{"compound": "NaTiO(BO3)", "space_group": "Pnma", "method": "DFT (r2SCAN)", "ρ [g/cm³]": 3.42, "E_coh per atom [eV per atom]": 6.07}
{"compound": "cubic In2Ru2O7", "space_group": "Fd-3m, #227", "method": "DFT (r2SCAN)", "ρ [g/cm³]": 7.25, "energy relative to competing phases [meV atom⁻¹]": 49, "E_coh per atom [eV per atom]": 4.83}
{"compound": "Bi2SbS4Br", "space_group": "C2/m", "method": "r2SCAN+rVV10", "ρ [g/cm³]": 6.32, "energy relative to competing phases [meV atom⁻¹]": 29, "E_coh per atom [eV per atom]": 3.17}
{"compound": "Ag2CdSiSe2S2", "space_group": "C2", "method": "DFT (r2SCAN)", "ρ [g/cm³]": 5.03, "energy relative to competing phases [meV atom⁻¹]": 33, "E_coh per atom [eV per atom]": 3.30}
{"compound": "tetragonal ThIrPt2B", "space_group": "P4mm, #99", "method": "DFT (r2SCAN)", "ρ [g/cm³]": 16.69, "energy relative to competing phases [meV atom⁻¹]": 15, "E_coh per atom [eV per atom]": 7.07, "DOS at E_F [per eV per atom]": 0.13}
{"compound": "ZnAu2O4", "space_group": "I41/amd", "method": "DFT (PBEsol)", "ρ [g/cm³]": 8.79, "energy relative to competing phases [meV atom⁻¹]": 99}
{"compound": "LaYS3", "space_group": "P21/m", "method": "DFT (r2SCAN)", "ρ [g/cm³]": 4.49, "energy relative to competing phases [meV atom⁻¹]": -2, "E_coh per atom [eV per atom]": 5.86}
{"compound": "orthorhombic Co47Ga16Sb", "space_group": "Fmm2, #42", "method": "DFT (r2SCAN)", "ρ [g/cm³]": 8.94, "energy relative to competing phases [meV atom⁻¹]": 28, "E_coh per atom [eV per atom]": 4.29, "DOS at E_F [per eV per atom]": 0.60}
{"compound": "In11TiW12O48", "space_group": "Cmmm", "method": "r2SCAN+U", "ρ [g/cm³]": 8.21, "energy relative to competing phases [meV atom⁻¹]": 5}
{"compound": "orthorhombic CaLaCu3", "space_group": "Cmcm, #63", "method": "DFT (r2SCAN)", "ρ [g/cm³]": 5.61, "energy relative to competing phases [meV atom⁻¹]": 12, "E_coh per atom [eV per atom]": 3.69, "DOS at E_F [per eV per atom]": 0.59}
{"compound": "orthorhombic Bi2TiO5", "space_group": "Cmc21, #36", "method": "DFT (r2SCAN)", "ρ [g/cm³]": 7.30, "energy relative to competing phases [meV atom⁻¹]": 14, "E_coh per atom [eV per atom]": 5.00}
{"compound": "KLiO", "space_group": "I4/mmm", "method": "r2SCAN+rVV10", "ρ [g/cm³]": 1.77, "energy relative to competing phases [meV atom⁻¹]": 114, "E_coh per atom [eV per atom]": 3.29}